Simulation summary

Calculations on Mn5Ir2Ga [P-4m2] with r2SCAN yield a maximum local magnetic moment of 3.83 Bohr magnetons, a saturation magnetization of 0.44 T, an unsigned degree of spin polarisation at E_F of 38 % and an energy of the lowest non-ferromagnetic order relative to the ferromagnetic state of -223 meV per magnetic atom.
Calculations on NbNiP2 [P-3m1] with r2SCAN+rVV10 yield a total magnetic moment per atom of 0.00 μB/atom.
Calculations on Zr2Mn3Al [R-3m] with r2SCAN yield a cell volume per atom of 16.9 Å³ per atom.
With r2SCAN+rVV10, we obtain for AlSi2Bi [Pm] a total magnetic moment per atom of 0.00 μB/atom.
With r2SCAN, we obtain for Sr2La3Ti2V2N10 [I4/mmm] a cell volume per atom of 14.1 Å³ per atom.
Calculations on the (210) surface of W4Tc [I4/m] with r2SCAN yield an E_vac − E_F of 4.52 eV.
With r2SCAN, we obtain for ScZn4Ge2 [P-3m1] an E_f of -0.24 eV atom⁻¹.
Calculations on the NaAl22As13Te14(1 1 0) surface [F-43m] with r2SCAN yield an ionization potential of 4.93 eV.